Simulation summary

MgO (Fm-3m), (110) surface, 7.5 Å film by PET-OMAD-S (machine-learned potential) → surface energy σ 2.35 J m-2 [measured: MgO (Fm-3m): mean surface energy 1.2 J/m² (approximate experimental value)]